First-principles data

DFT (r2SCAN) predicts that Y2Pt3Cu (P63/mmc) has a modulus of elasticity in shear of 64 GPa and an elastic modulus (E) of 169 GPa.

r2SCAN+rVV10 gives Cu2TiSe3 (C2/m) a modulus of elasticity in shear of 31 GPa and an elastic modulus (E) of 80 GPa.

r2SCAN+rVV10 gives AgCdSb (F-43m) a modulus of elasticity in shear of 13 GPa and an elastic modulus (E) of 36 GPa.

DFT (r2SCAN) gives Mg4Pt2GaGe (P-4m2) a modulus of elasticity in shear of 34 GPa and an elastic modulus (E) of 92 GPa.